DFT results

At the r²SCAN+rVV10//rev-vdW-DF2 level, the reaction H2* → 2 H* on Ir(211) precovered with 2.2 (EtCp) per nm² (1.82 nm² cell) (remark: the same calculation in rev-vdW-DF2 missed its lab check on clean surfaces' barriers; the saddle is mainly another motion than the bond's breaking; the top lies below the separated reactants or products) shows a barrier height from the adsorbed reactant to the transition state of -0.01 eV and an E<sub>TS</sub> − E(separately adsorbed products) of 1.42 eV.
According to RPBE//rev-vdW-DF2, the elementary step AlH(CH<sub>3</sub>)* + * → AlH* + CH<sub>3</sub>* on Al-terminated Ni<sub>2</sub>Al<sub>3</sub>(10-11) has a barrier height from the adsorbed reactant to the transition state of 0.74 eV.
At the RPBE//rev-vdW-DF2 level, MoH2Cp2* → MoH2(Cp)* + (Cp)* on Mo(110) at a H precoverage of 11.4 nm⁻² (supercell area of 1.75 nm²) (remark: an adsorbate's ring lies on the surface, and has nearly left its metal; an adsorbed state may be short-lived) shows a barrier height from the adsorbed reactant to the transition state of 0.17 eV.
At the r²SCAN+rVV10//rev-vdW-DF2 level, the Si<sub>3</sub>H<sub>8</sub>* → SiH<sub>3</sub>SiH<sub>2</sub>SiH<sub>2</sub>* + H* step on Co/Si-terminated CoSi(100) carrying 0.6 preadsorbed 1,4-diisopropyl-1,4-diazabutadiene (iPr-dad) ligands per nm² (1.56 nm² cell, iPr-dad: 1,4-diisopropyl-1,4-diazabutadiene) (remark: the same calculation in rev-vdW-DF2 missed its lab check on clean surfaces' barriers; an adsorbate has partly split; an adsorbed state may be short-lived; it may split as it lands; the slab's lower magnetic state isn't used) shows a barrier height from the adsorbed reactant to the transition state of 0.55 eV.
At the r²SCAN+rVV10//rev-vdW-DF2 level, CFO* dissociation to CO* + F* at the (111) surface of platinum (remark: the same calculation in rev-vdW-DF2 missed its lab check) shows a barrier height from the adsorbed reactant to the transition state of 0.27 eV.
At the rev-vdW-DF2 level, SiH<sub>3</sub>CH<sub>3</sub>* → CH<sub>3</sub>* + SiH<sub>3</sub>* on TaSi<sub>2</sub>(10-12) with Si termination and a N(CH<sub>3</sub>)<sub>2</sub> precoverage of 3.9 per nm² (supercell area of 1.53 nm²) (remark: this method missed its lab check on clean surfaces' barriers; an adsorbed state may be short-lived; the layer rearranges into a higher form than its reference, and a lower one may exist; only an estimate, as no saddle converged) shows a barrier height from the adsorbed reactant to the transition state of 2.33 eV.
According to RPBE//rev-vdW-DF2, the reaction Hf(cyclo[CCHCHCHCH])CpCl* → Hf(cyclo[CCHCHCHCH])(Cp)* + Cl* on Hf/N-terminated HfN(100) has a barrier height from the adsorbed reactant to the transition state of 0.81 eV.
According to optB88-vdW//rev-vdW-DF2, the reaction Rh(CH2CHCH2)3* → Rh(CH2CHCH2)2(CH2CHCH)* + H* on Rh(111) precovered with 5.1 O per nm² (1.57 nm² cell) (remark: the same calculation in rev-vdW-DF2 missed its lab check on clean surfaces' barriers; an adsorbed state may be short-lived) has a barrier height from the adsorbed reactant to the transition state of 0.88 eV.
According to r²SCAN+rVV10//rev-vdW-DF2, Ti(CH<sub>3</sub>)Cl<sub>2</sub>* → Ti(CH<sub>3</sub>)Cl* + Cl* on the Si/Ti-terminated C54-TiSi<sub>2</sub>(131) surface (lattice parameters a < b < c) (remark: the same calculation in rev-vdW-DF2 missed its lab check) has a barrier height from the adsorbed reactant to the transition state of 0.88 eV.
According to optB88-vdW//rev-vdW-DF2, dissociation of adsorbed cyclo[CCH(O)CHCHCH] into cyclo[CCHCHCHCH]* and O* on Cu(111) (remark: the same calculation in rev-vdW-DF2 missed its lab check) has a barrier height from the adsorbed reactant to the transition state of 0.66 eV.
At the rev-vdW-DF2 level, the reaction Ru(chd)(CO)3* → Ru(cyclo[CH2CHCHCHCHCH])(CO)3* + H* on Al-terminated RuAl(100) precovered with 6.2 CH3 per nm² (1.61 nm² cell, chd: 1,3-cyclohexadiene) (remark: this method missed its lab check on clean surfaces' barriers; the barrier may be too high, as the path starts above the reactants' lowest state) shows a barrier height from the adsorbed reactant to the transition state of 2.32 eV and a transition-state energy referenced to the vapor-phase reactant of 1.64 eV.
At the r²SCAN+rVV10//rev-vdW-DF2 level, the reaction NiCp(NO)* → Ni(cyclo[CCHCHCHCH])(NO)* + H* on Ni/Si-terminated NiSi(111) precovered with 7.8 Ni per nm² (1.16 nm² cell) (remark: the same calculation in rev-vdW-DF2 missed its lab check on clean surfaces' barriers) shows a barrier height from the adsorbed reactant to the transition state of 0.76 eV and a transition-state energy referenced to the vapor-phase reactant of -3.07 eV.
According to RPBE//rev-vdW-DF2, the surface dissociation step SiHCl<sub>3</sub>* + * → SiHCl<sub>2</sub>* + Cl* on Si/Ti-terminated Ti<sub>5</sub>Si<sub>3</sub>(0001) (remark: the program warned about an electronic state; the saddle has no imaginary mode on a rigid slab; the barrier may be too low, as DFT didn't follow the whole path; it probably has a faster way to split) has a barrier height from the adsorbed reactant to the transition state of 0.17 eV.
At the r²SCAN+rVV10//rev-vdW-DF2 level, the reaction CH3C(CH3)NCCH2* → CH3CCH3* + CH2CN* on Al/Cu-terminated η2-CuAl(001) (axes b < c < a) (remark: the same calculation in rev-vdW-DF2 missed its lab check) shows a barrier height from the adsorbed reactant to the transition state of 1.04 eV.
According to RPBE//rev-vdW-DF2, the bond-breaking step HCOOH* → HCO* + OH* on Ru(10-15) with a pre-adsorbed (Cp) layer of 1.8 nm⁻² (supercell area of 1.69 nm²) has a barrier height from the adsorbed reactant to the transition state of 0.60 eV and an E<sub>TS</sub> − E(separately adsorbed products) of 1.09 eV.
At the rev-vdW-DF2 level, the reaction Al(CH3)Cl2* → Al(CH3)Cl* + Cl* on Al/Cu-terminated θ-CuAl2(101) (remark: this method missed its lab check) shows a barrier height from the adsorbed reactant to the transition state of 0.08 eV and a transition-state energy referenced to the vapor-phase reactant of -1.33 eV.
At the r²SCAN+rVV10//rev-vdW-DF2 level, the reaction NbCl5* → NbCl4* + Cl* on Si-terminated NbSi2(10-12) precovered with 6.5 CH3 per nm² (1.53 nm² cell) (remark: the same calculation in rev-vdW-DF2 missed its lab check on clean surfaces' barriers; the surface itself rearranges; includes a transfer of charge that depends on the cell, and is probably overstated; the layer rearranges into a higher form than its reference, and a lower one may exist; may include a further rebuilding of the surface; getting through the layer probably has a higher barrier) shows a barrier height from the adsorbed reactant to the transition state of 1.16 eV.
At the optB88-vdW//rev-vdW-DF2 level, SiI<sub>2</sub>OCH<sub>3</sub>(ads) → CH<sub>3</sub>O(ads) + SiI<sub>2</sub>(ads) on HfSi(210) (Si termination, cell axes b < c < a) (remark: the same calculation in rev-vdW-DF2 missed its lab check) shows a barrier height from the adsorbed reactant to the transition state of 0.63 eV.
According to RPBE//rev-vdW-DF2, the reaction Mo(CO)6* → Mo(CO)5* + CO* on Si-terminated tetragonal MoSi2(112) precovered with 4.8 CH3 per nm² (1.65 nm² cell) (remark: the surface itself rearranges; the layer rearranges into a higher form than its reference, and a lower one may exist; the reactant is unbound in this method, so this means little) has a barrier height from the adsorbed reactant to the transition state of 4.79 eV.
At the optB88-vdW//rev-vdW-DF2 level, Co(CH<sub>2</sub>CHCH)(CO)<sub>3</sub>* → Co(CO)<sub>3</sub>* + CH<sub>2</sub>CHCH* on Co/Si-terminated CoSi<sub>2</sub>(110) (remark: the same calculation in rev-vdW-DF2 missed its lab check; further bonds break past the saddle) shows a barrier height from the adsorbed reactant to the transition state of 0.17 eV.
At the rev-vdW-DF2 level, [CH<sub>3</sub>][N]1[Si]2[N]([CH<sub>3</sub>])[C]12[CH<sub>3</sub>]* → cyclo[C(CH<sub>3</sub>)N(CH<sub>3</sub>)SiN(CH<sub>3</sub>)]* over Ni(111) (remark: this method missed its lab check; an earlier saddle may be higher; further bonds break past the saddle) shows a barrier height from the adsorbed reactant to the transition state of 0.82 eV.
According to r²SCAN+rVV10//rev-vdW-DF2, the reaction Si2Cl6* → SiCl2SiCl3* + Cl* on Si-terminated PtSi(011) (axes b < a < c) precovered with 3.8 PF3 per nm² (supercell area of 1.58 nm²) (remark: the same calculation in rev-vdW-DF2 missed its lab check on clean surfaces' barriers; the layer has a lower arrangement that the search missed; the surface itself rearranges; DFT didn't follow the whole path) has a barrier height from the adsorbed reactant to the transition state of 0.70 eV and a transition-state energy referenced to the vapor-phase reactant of 0.14 eV.
According to r²SCAN+rVV10//rev-vdW-DF2, the decomposition of AlCl<sub>2</sub>* to AlCl* + Cl* over Al/Co-terminated CoAl(110) in the presence of preadsorbed atomic phosphorus (5.5 atoms/nm²) (supercell area of 0.91 nm²) (remark: the same calculation in rev-vdW-DF2 missed its lab check on clean surfaces' barriers; the energy of spin polarization is rev-vdW-DF2's; the program warned about an electronic state; the saddle has no imaginary mode on a rigid slab; the surface itself rearranges; the slab's lower magnetic state isn't used) has a barrier height from the adsorbed reactant to the transition state of 1.09 eV.
At the optB88-vdW//rev-vdW-DF2 level, the reaction Zr(MeCp)2(CH3)* → Zr(MeCp)2* + CH3* on Si-terminated ZrSi2(021) (axes c < a < b) (remark: the same calculation in rev-vdW-DF2 missed its lab check; the barrier may be too low, as DFT didn't follow the whole path) shows a barrier height from the adsorbed reactant to the transition state of 0.46 eV.